Computed values

| Compound | Space group | Case | Method | Remark | Result |
|---|---|---|---|---|---|
| ReMoS4 | Cm, monoclinic | - | optB88-vdW | - | atomic volume 18.2 Å³ per atom |
| SnGaCo2 | P4/mmm, tetragonal | - | GGA-PBEsol | - | mean carrier speed at the Fermi energy 4.361 10⁵ m/s; largest single-site spin moment (m_max) 0.727 Bohr magnetons |
| AlScMgO4 | R3m, rhombohedral | at 2 GPa | GGA-PBEsol | - | calculated bandgap 4.32 eV |
| ordered W0.75Mo0.25O3 | P4, tetragonal | - | HSE06@PBE | - | calculated bandgap 2.05 eV |
| ordered NiGe0.25Si0.75 | Pm, monoclinic | - | PET-OMat-S (machine-learned potential) | - | E_f -0.42 eV per atom |
| Y2FeAlO6 | Fm-3m | - | PBE+U | - | magnetization M 0.50 Bohr magnetons per atom |
| Y2Sr2CP2 | P-6m2, hexagonal | +3% uniaxial strain along [1-100] | r²SCAN | - | density of states within about 0.2 eV of the Fermi energy 0.108 states/eV per atom |
| ordered MoS0.5Se1.5 | P-3m1, trigonal | P-3m1 order with 20% unlike pairs | PBE+D3(BJ) | - | relative energy vs. P3m1 ordering 1.080 meV/atom |
| HfLi2O3 | C2/m, monoclinic | +3% biaxial strain in the (001) plane | GW (G0W0 from PBEsol) | - | calculated Eg^dir 6.781 eV |
| Pb2TiSnO6 | P4mm | - | LAK | - | hole conductivity effective mass (directional harmonic mean) 0.718 m0 |
| ordered W0.5Mo0.5O3 | Pmc2_1, orthorhombic | +0.5% biaxial strain in the (001) plane | rev-vdW-DF2 | - | atomic volume 12.8 Å³ per atom |
| SnZrS4 | - | nanosheet, on the lattice of TiSnS4 | optB88-vdW | doubtful: the gap is so narrow that the bands may be crossed or inverted | calculated bandgap 0.02 eV |